Calculated properties

Calculations on orthorhombic Sb$_{2}$TeO$_{6}$ (Cmce) with MACE-MPA-0+D3(BJ) (machine-learned potential) yield a formation energy of -1.37 eV per atom. Calculations on tetragonal Sc$_{2}$FeGa$_{4}$Sn$_{2}$ (I4/mmm) ((001) plane strained biaxially by +1.5%, remaining dimensions unchanged) with r²SCAN yield a mean distance to the closest neighbouring atom of 2.673 Å, a minimum first-shell coordination distance d$_{min}$ of Ga of 2.480 Å and a maximum distance from Ga to its first-shell neighbors of 3.056 Å. With r²SCAN+SOC, we obtain for tetragonal Fe$_{6}$GaGe (P4/mmm) (-1.5% biaxial strain parallel to (001)) a calculated energy band gap of 0.00 eV. With LAK, we obtain for tetragonal Be$_{8}$CoIrAl$_{2}$ (P-4m2) (+0.5% uniaxial strain parallel to [100]) a calculated lowest direct band-gap energy E$_{dir}$ of 0.709 eV. Calculations on cubic Pt$_{7}$Co (Fm-3m) (using the Ru$_{7}$Co cell parameters) with PBEsol+SOC yield a magnetic moment of 0.37 μ_B/atom. Calculations on tetragonal Pt$_{3}$PdNi$_{4}$ (P4mm) with HLE17 yield a D(E) averaged from about 0.2 eV below to about 0.2 eV above E$_{F}$ of 0.945 states/eV per atom, a spin polarization P close to the Fermi level of -69.57 % and a largest on-site spin moment of 0.828 Bohr magnetons. With HSE, we obtain for CoPtAgAl3 (I4/mmm) a D(E) averaged from about 0.4 eV below to about 0.4 eV above E$_{F}$ of 0.178 states/eV per atom, a spin polarization P close to the Fermi level of 11.32 % and a largest on-site spin moment of 1.590 Bohr magnetons. Calculations on Ti7Fe4Co2 (C2/m) (at 3 GPa) with r²SCAN (remark: doubtful) yield an average volume per atom of 13.7 A^3/atom.